Q: What does r2SCAN+U give for CoMnO2 [P21/c]?
A: The largest atomic magnetic moment is 3.98 μ_B, the saturation magnetization is 0.00 T and the E(lowest non-FM order) − E(FM) is -101 meV per magnetic atom.